When a suspended (110)-oriented film, 0.67 nm in thickness, of Rh (rhodium) (space group Fm-3m) (5 atomic layers, with 9.8 F atoms/nm² adsorbed in an ordered layer on the top face) is calculated with r²SCAN (remark: magnetic here, unlike the bulk, perhaps spuriously), the optimized spacing between layers 1 and 2, counted from the top surface is 1.313 Å, the optimized spacing between layers 2 and 3, counted from the top surface is 1.283 Å and the optimized spacing between layers 3 and 4, counted from the top surface is 1.475 Å.

When tetragonal P42/nmc Hf0.5Zr0.5O2 with Ge substituting 25% of the cations (stress-free, one quasi-random Hf12Zr12Ge8O64 cell) is calculated with DFT-LDA (remark: not checked against measurements; the tetragonal cell is distorted, and is tetragonal only on average; the atoms moved further after the cell was relaxed, which leaves some stress), the shortest edge length of the pseudo-cubic unit cell is 4.929 Å, the pseudocubic lattice parameter b_pc, with a_pc ≤ b_pc ≤ c_pc is 4.973 Å and the longest cell edge in the pseudocubic setting is 5.189 Å.

When the oxygen-hydrogen pair (O_i–H_i) in HfZrO4 (HZO) (space group Pc) (polar orthorhombic phase, Hf and Zr in alternate (001) planes, charge -3, C1 symmetry, local vibrational mode: the 3rd highest of 4) is calculated with r²SCAN, the change in harmonic vibrational frequency upon ¹⁸O labeling of the ¹⁶O atom of the defect is -1.6 cm-1.

We ran r2SCAN+rVV10//rev-vdW-DF2 on the reaction Ir(C2H4)F5* → IrF5* + C2H4* on Ir(111) (remark: the same calculation in rev-vdW-DF2 missed its lab check; only an estimate, as no saddle converged) and found that its forward barrier E_a,fwd, referenced to the adsorbed reactant is 2.02 eV.

We ran r2SCAN+rVV10 on an adatom of Sb on free-standing monolayer 2H-MoS2 (remark: such values missed their lab check) and found that its E(+/0) - E_VBM is 0.70 eV, its E_CBM - E(+/0) is 1.07 eV, its charge-state transition energy E(+1/0) on the absolute vacuum scale is -5.46 eV, its E(0/-) - E_VBM is 1.95 eV, its E_CBM - E(0/-) is -0.18 eV and its charge-state transition energy E(0/-1) on the absolute vacuum scale is -4.21 eV.

We ran CCSD(T)//ωB97X-D3(BJ) on Ga(C2H5)3 + SiH2Cl2 → Ga(C2H5)2Cl + SiH2ClCH2CH3 (gas-phase ligand exchange) (remark: not checked against measurements) and found that its ΔH of reaction at 298 K is -67.1 kJ/mol.

When the Al-terminated Al3Ta(110) slab with Mo substituted at one Al site 4.0 Å below the surface is calculated with rev-vdW-DF2 (remark: this method missed its lab check on pure metals), the E_f(Mo_Al) with respect to solid Mo and Al is 1.38 eV.

When layered hexagonal (held flat) GaN with Sb on 8.33% of the cation sites (stress-free, one quasi-random Ga44Sb4N48 cell) is calculated with DFT-LDA (remark: the same calculation in HSE06 missed its lab check), the calculated VBM–CBM gap (counting any defect levels) is 0.76 eV.